First-principles data

Within DFT-r2SCAN, NiK2P2 (space group Cmcm) is found to have a conduction-band density-of-states effective mass of 4.6 m₀, a conduction band effective density of states N_c at 300 K of 2.5e+20 cm^-3, a spacing of the two lowest CBs of 0.00 eV, a hole mass of 1.2 m₀, a hole DOS mass m_dh of 7.1 m₀ and an effective density of states in the valence band at 300 K of 4.7e+20 cm^-3.
TiTl4Se4 (space group P21/c) was studied in r2SCAN+rVV10, where its occupied Se 4p band center relative to the valence band maximum equals -1.55 eV.
Na4Ag3Br8 (space group C2/m) was studied in r2SCAN+rVV10, where its number of 4d electrons per silver atom in filled states equals 9.8, its DOS-weighted average of E − E_F over occupied Ag 4d states equals -2.70 eV, its number of 4p electrons per bromine atom in filled states equals 5.6 and its DOS-weighted average of E − E_F over occupied Br 4p states equals -2.12 eV.
Within r2SCAN shifted to the HSE06 gap, LaO4N (space group Pmmn) is found to have a n_∞ of 1.87, an ion-clamped dielectric constant of 3.51, a n(589 nm) of 1.91, an optical birefringence (λ → ∞) of 0.181, a Δn at 589 nm of 0.200 and an Abbe number of 32.
Within DFT-r2SCAN, Al2Cr2V3 (space group R-3m) is found to have a magnetic moment per atom of 0.18 μB per atom.
PaCdI2F6 (space group Cmmm) was studied in r2SCAN+rVV10, where its number of 4d electrons per cadmium atom in filled states equals 10, its DOS-weighted average of E − E_F over occupied Cd 4d states equals -9.03 eV, its number of 6d electrons per protactinium atom in filled states equals 1.3, its DOS-weighted average of E − E_F over occupied Pa 6d states equals -6.67 eV, its number of 5f electrons per protactinium atom in filled states equals 1.4 and its DOS-weighted average of E − E_F over occupied Pa 5f states equals -5.90 eV.
Sc6RuRh5 (space group Cmmm) was studied in DFT-r2SCAN, where its Sc–Ru nearest-neighbor distance equals 2.76 Å and its Sc–Rh nearest-neighbor distance equals 2.77 Å.
Within DFT-r2SCAN, Nb2WZn (space group P4/mmm) is found to have a density of states at the Fermi level with spin-orbit coupling of 0.33 per eV per atom and a cohesive energy E_c including the spin-orbit interaction of 5.48 eV per atom.
Within DFT-r2SCAN, Rh2La3B2N3 (space group I4/mmm) is found to have a La 5d partial density of states at the Fermi level per eV per La atom of 0.28, a La 4f partial density of states at the Fermi level per eV per La atom of 0.037, a Rh 4d partial density of states at the Fermi level per eV per Rh atom of 0.19, a B 2p partial density of states at the Fermi level per eV per B atom of 0.19 and a N 2p partial density of states at the Fermi level per eV per N atom of 0.049.
Nd7Li8Ge10 (space group Cmmm) was studied in DFT-r2SCAN, where its free-carrier plasma energy without interband screening equals 1.94 eV, its minimum Drude plasma frequency over polarization directions equals 1.16 eV, its lowest plasmon frequency equals 14.36 eV, its solar absorptance of an opaque sample equals 53 %, its fraction of daylight transmitted by a 10-nm-thick film equals 26 % and its hyperbolic bandwidth equals 0.00 eV.
Within DFT-r2SCAN, ordered ScMg0.5Zn1.5 (space group P-3m1) is found to have a V/N of 17.9 Å³/atom.
Within r2SCAN+rVV10, C11H11BrN2O2 (space group P21) is found to have a CBM effective mass of 6.30 m₀.